First-principles data

DFT-r2SCAN gives the (111) surface plane of TiGeSi (space group No. 63) a work function of 4.35 eV. r2SCAN+rVV10 gives the hydrogen interstitial (H_i) in BaBi4Te4 (space group No. 164) (remark: in a cell of 27 atoms) a volume that one added H atom takes up of -2.7 Å³. r2SCAN+rVV10 predicts that Li2MgGeSe4 (space group No. 31) has a bulk modulus of 37 GPa. BEEF-vdW, on RPBE's structures gives the (100) surface plane of α-CoSn3 an adsorption energy of H by BEEF-vdW of 0.38 eV, an adsorption energy of S by BEEF-vdW of -0.36 eV and an adsorption energy of H less that of S by BEEF-vdW of 0.74 eV.